Simulation summary

Crystal & Space group & Method & Result \\
\hline
Ni4MnCa2Ge3 & P-4m2 & DFT-r2SCAN & distance between the nearest nickel and germanium atoms 2.36 Å; distance between the nearest manganese and nickel atoms 2.41 Å; distance between the nearest calcium and germanium atoms 3.10 Å \\
AuY3Te2 & Fddd & r2SCAN+rVV10 & distance between the nearest yttrium and gold atoms 2.90 Å; distance between the nearest yttrium and tellurium atoms 3.05 Å \\
VMnCa2O6 & P-1 & r2SCAN+U & distance between the nearest vanadium and oxygen atoms 1.84 Å; distance between the nearest manganese and oxygen atoms 1.91 Å; distance between the nearest calcium and oxygen atoms 2.32 Å \\
Eu3As2S8 & R-3c & r2SCAN+rVV10 & distance between the nearest arsenic and sulfur atoms 2.18 Å; distance between the nearest europium and sulfur atoms 2.90 Å \\
GaLa5Se4 & I4/m & r2SCAN+rVV10 & distance between the nearest lanthanum and gallium atoms 3.05 Å; distance between the nearest lanthanum and selenium atoms 3.06 Å \\
AlGa3Mg3 & C2/m & DFT-r2SCAN & shortest Ga–Ga distance 2.46 Å; distance between the nearest gallium and aluminum atoms 2.52 Å; distance between the nearest magnesium and gallium atoms 2.80 Å \\
CuBa2AsP & Pmmn & r2SCAN+rVV10 & distance between the nearest copper and phosphorus atoms 2.31 Å; distance between the nearest copper and arsenic atoms 2.36 Å; distance between the nearest barium and phosphorus atoms 3.33 Å \\
In5Zn2Sc4 & P2/m & DFT-r2SCAN & shortest Zn–Zn distance 2.52 Å; distance between the nearest zinc and indium atoms 2.80 Å; distance between the nearest scandium and zinc atoms 2.84 Å; shortest In–In distance 3.01 Å \\
Cu3Pt4 & C2/m & DFT-r2SCAN & distance between the nearest platinum and copper atoms 2.56 Å \\
HfAg2RbCsSe4 & P2 & r2SCAN+rVV10 & distance between the nearest hafnium and selenium atoms 2.53 Å; distance between the nearest silver and selenium atoms 2.67 Å; distance between the nearest rubidium and selenium atoms 3.55 Å; distance between the nearest cesium and selenium atoms 3.68 Å \\
DyCuAl & P-62m & DFT-r2SCAN & distance between the nearest copper and aluminum atoms 2.58 Å; distance between the nearest dysprosium and copper atoms 2.90 Å \\
Nb3Mg5La7BaO24 & Cm & DFT-r2SCAN & distance between the nearest niobium and oxygen atoms 1.94 Å; distance between the nearest magnesium and oxygen atoms 2.02 Å; distance between the nearest lanthanum and oxygen atoms 2.25 Å; distance between the nearest barium and oxygen atoms 2.53 Å \\
YLa4P5 & I4/m & r2SCAN+rVV10 & distance between the nearest yttrium and phosphorus atoms 2.91 Å; distance between the nearest lanthanum and phosphorus atoms 2.97 Å \\
NdTlP4O12 & P2_1/c & DFT-r2SCAN & distance between the nearest phosphorus and oxygen atoms 1.49 Å; distance between the nearest neodymium and oxygen atoms 2.39 Å; distance between the nearest thallium and oxygen atoms 2.77 Å \\
TiCrF5 & C2/m & r2SCAN+U & distance between the nearest titanium and fluorine atoms 1.92 Å; distance between the nearest chromium and fluorine atoms 1.96 Å \\
Cs3OBr & P6_3/mmc & r2SCAN+rVV10 & distance between the nearest cesium and oxygen atoms 2.78 Å; distance between the nearest cesium and bromine atoms 3.86 Å \\
vacancy-ordered double perovskite cesium hexachlorotellurate(IV) & - & r2SCAN+rVV10 & distance between the nearest tellurium and chlorine atoms 2.55 Å; distance between the nearest cesium and chlorine atoms 3.67 Å \\
NiRh2B & Pnma & DFT-r2SCAN & distance between the nearest rhodium and boron atoms 2.17 Å; distance between the nearest nickel and boron atoms 2.26 Å \\
CrCuTe4 & P2/m & r2SCAN+rVV10 & distance between the nearest copper and tellurium atoms 2.56 Å; distance between the nearest chromium and tellurium atoms 2.71 Å \\
PtCuZn2 & I4/mmm & DFT-r2SCAN & distance between the nearest copper and zinc atoms 2.65 Å; distance between the nearest platinum and zinc atoms 2.65 Å \\
Sr6N3Br2F & P-3m1 & DFT-r2SCAN & distance between the nearest strontium and nitrogen atoms 2.61 Å; distance between the nearest strontium and fluorine atoms 2.78 Å; distance between the nearest strontium and bromine atoms 3.25 Å \\
Rb2PrDyTe4 & P2/m & r2SCAN+rVV10 & distance between the nearest dysprosium and tellurium atoms 3.11 Å; distance between the nearest praseodymium and tellurium atoms 3.19 Å; distance between the nearest rubidium and tellurium atoms 3.58 Å \\
TiPuCl6 & C2/m & r2SCAN+U+rVV10 & distance between the nearest titanium and chlorine atoms 2.41 Å; distance between the nearest plutonium and chlorine atoms 2.72 Å \\
SnGaO2Cl & P2_1/m & r2SCAN+rVV10 & distance between the nearest gallium and oxygen atoms 1.90 Å; distance between the nearest gallium and chlorine atoms 2.15 Å; distance between the nearest tin and oxygen atoms 2.24 Å \\
LaZnBi2 & P4/nmm & r2SCAN+rVV10 & distance between the nearest zinc and bismuth atoms 2.87 Å; shortest Bi–Bi distance 3.34 Å; distance between the nearest lanthanum and zinc atoms 3.42 Å \\
AlAgZr2 & I4/mmm & DFT-r2SCAN & distance between the nearest zirconium and silver atoms 2.99 Å; distance between the nearest zirconium and aluminum atoms 2.99 Å \\
VCr14S20 & C2/m & DFT-r2SCAN & distance between the nearest chromium and sulfur atoms 2.36 Å; distance between the nearest vanadium and sulfur atoms 2.46 Å \\
Sn7Ru2Sr3 & Cmmm & DFT-r2SCAN & distance between the nearest ruthenium and tin atoms 2.59 Å; distance between the nearest strontium and tin atoms 3.38 Å \\
ZrMgNa2S4 & P2/m & DFT-r2SCAN & distance between the nearest zirconium and sulfur atoms 2.56 Å; distance between the nearest magnesium and sulfur atoms 2.61 Å; distance between the nearest sodium and sulfur atoms 2.81 Å \\
Zn6Pu2Pa & R-3m & DFT-r2SCAN & shortest Zn–Zn distance 2.69 Å; distance between the nearest protactinium and plutonium atoms 2.83 Å \\
ordered SrGa1.5Al0.5 & Fmmm & DFT-r2SCAN & shortest Ga–Ga distance 2.49 Å; distance between the nearest gallium and aluminum atoms 2.52 Å; distance between the nearest strontium and gallium atoms 3.44 Å; distance between the nearest strontium and aluminum atoms 3.48 Å \\
NpBi3Cs3Se8 & R-3m & r2SCAN+rVV10 & distance between the nearest neptunium and selenium atoms 2.85 Å; distance between the nearest bismuth and selenium atoms 2.95 Å; distance between the nearest cesium and selenium atoms 3.57 Å \\